Computed values

crystal & symmetry & functional & RI (long-wavelength limit) & optical dielectric constant & refractive index at a wavelength of 589 nm & Δn (long-wavelength limit) & Δn at 589 nm & Abbe no. \\
\hline
K$_4$V$_2$O$_{19}$S$_4$ & P-1 & r2SCAN shifted to the HSE06 gap & 1.68 & 2.83 & 1.72 & 0.050 & 0.047 & 23 \\